Computed values

* Rb₄AuHCl₂ (P2/m): r2SCAN+rVV10 atomic volume 35.0 Å^3/atom